Computed values

* Ac4IrCSeI in P3m1, spin-orbit: if heavy: Eliashberg theory (on r2SCAN's linear response, with PBEsol's spin-orbit correction) r2SCAN superconducting transition temperature from isotropic Eliashberg theory including any spin-orbit correction 0.0 K, anisotropic Migdal–Eliashberg critical temperature Tc (r²SCAN, SOC-corrected where applicable) 1.0 K, EPC constant λ (r2SCAN, SOC-corrected where applicable) 0.38, logarithmic average phonon frequency ω_log in r2SCAN, including any spin-orbit correction 9.9 meV, r2SCAN electronic specific heat coefficient γ, including any spin-orbit correction 8.15 mJ/(mol K²), λep⟨(ħω)²⟩ 96 meV²
* Ga2Te3 in Cc, (110) face: r2SCAN+rVV10 (remark: may be polar) surface energy 0.54 J/m^2
* CoAl(BO3)2 in R-3, temperature: 300: Boltzmann equation in r2SCAN+U+rVV10 directionally averaged lattice thermal conductivity κ_lat at 300 K from r2SCAN+U with van der Waals corrections 51.2 W m⁻¹ K⁻¹, lattice thermal conductivity along the least conductive direction at 300 K (BTE, r2SCAN+U) 43.88 W m⁻¹ K⁻¹, ratio of maximum to minimum directional lattice thermal conductivity at 300 K from the Boltzmann transport equation with r2SCAN+U 1.25, mean fractional linewidth ⟨Γ/ω⟩ at T = 300 K from the r2SCAN+U phonon Boltzmann equation 0.40 %, κC/(κP + κC) at T = 300 K (r2SCAN+U phonon BTE) 1.00 %
* KNbO3 in R-3: r2SCANh low-frequency dielectric constant 11.4; vs experiment: KNbO3 (perovskite, Amm2): static permittivity = 700 (298 K)
* Mg5Ga6O14 in Pmma: DFT (r2SCAN) magnetic moment per atom 0.00 μ_B/atom
* Co2Al2GeO8 in C2/m: r2SCAN+U magnetic moment per atom 0.00 μ_B/atom
* MgAl2SiN4 in P21: r2SCAN+rVV10 maximum directional lattice thermal conductivity at 300 K from the Boltzmann transport equation with r2SCAN 104.46 W m⁻¹ K⁻¹
* CsHoCoSe3 in Cmcm: hybrid DFT (HSE06) (remark: 4f levels left out) calculated minimum direct energy gap 2.32 eV
* KGe2Si5Sb in R3m: r2SCAN+rVV10 density 3.44 g cm⁻³, energy relative to competing phases 111 meV per atom, energy of cohesion 4.01 eV per atom, density of states at the Fermi level 0.14 per eV per atom
* PF3 in P63mc: hybrid DFT (HSE06) calculated minimum direct energy gap 7.49 eV
* NaCuO2 in Cmcm, temperature: 300: Boltzmann equation in r2SCAN+U Tr(κph)/3 at 300 K from the phonon Boltzmann equation at the r2SCAN+U level 8.35 W m⁻¹ K⁻¹, lattice thermal conductivity along the least conductive direction at 300 K (r2SCAN+U) 3.96 W m⁻¹ K⁻¹, lattice thermal conductivity anisotropy κ_max/κ_min at 300 K (r2SCAN+U) 4.2, mean fractional phonon linewidth ⟨Γ/ω⟩ at T = 300 K from r²SCAN+U 2.7 %, κC/(κP + κC) at T = 300 K (r2SCAN+U phonon BTE) 5.16 %
* ZrBr2 in P63/mmc, temperature: 600, bands: hse06, carriers: electrons, doping: 19: AMSET without the carriers' screening of phonons (r2SCAN's bands fitted to HSE06's, with spin-orbit coupling) Seebeck coefficient calculated with AMSET at 600 K and an electron concentration of 10¹⁹ cm⁻³ -492 μV/K, AMSET power factor at 600 K and optimal electron doping 55.5 μW/(cm K²), (S²σ)_max along the best-performing axis (n-type, T = 600 K, AMSET) 58.1 μW/(cm K²), best-to-worst-axis S²σ ratio at 600 K from AMSET, at the electron concentration that maximizes the best-axis S²σ 1.1, maximum n-type thermoelectric figure of merit at 600 K for an assumed κL 1.77
* YB2C2 in P4/mbm: r2SCAN, from the optical spectrum ωp,intra 5.21 eV
* Ti3Sb in Pm-3n: DFT (r2SCAN) ΔEf -0.44 eV per atom
* Al3BS6 in Pmn21: hybrid DFT (HSE06) calculated band gap 3.05 eV
* Mg2In2S5 in P-3m1: G₀W₀@r2SCAN (with r2SCAN's spin-orbit coupling added) calculated direct QP gap (G₀W₀+SOC) 2.61 eV, calculated G0W0+SOC direct–fundamental gap difference 0.00 eV
* LuCuZnAs2 in P3m1, temperature: 900, bands: hse06, carriers: holes, doping: 19: strained cells' stresses (r2SCAN) longitudinal modulus CL as entered in AMSET 144 GPa
* Rb2Ba2FeNb3O12 in R3m: r2SCAN+U shear modulus 68 GPa, Young's modulus (Y) 173 GPa
* NiBe3 in Pm-3m: DFT (r2SCAN) density 4.24 g cm⁻³, energy relative to competing phases 39 meV per atom, energy of cohesion 4.27 eV per atom, density of states at the Fermi level 0.30 per eV per atom
* FeVO3 in R-3: r2SCAN+U ΔEf -2.12 eV per atom
* Pb2PoTe in R-3m, temperature: 300, bands: hse06, carriers: holes, doping: 19: AMSET without the carriers' screening of phonons (r2SCAN's bands fitted to HSE06's, with spin-orbit coupling) Fröhlich scattering fraction for holes in the impurity-free crystal at 300 K 89 %, intrinsic hole–polar-phonon scattering rate at 300 K 37.2 per ps, AMSET-predicted Seebeck coefficient α at nh = 10¹⁹ cm⁻³ and T = 300 K 275 μV/K
* Na3Al3W2O12 in Ia-3d: DFT (r2SCAN) magnetic moment per atom 0.00 μ_B/atom
* V3Cr3GaGe in Ia-3: DFT (r2SCAN) average volume per atom 13.4 Å³/atom
* CuZn2GaTe4 in I-42m: hybrid DFT (HSE06) calculated band gap 1.70 eV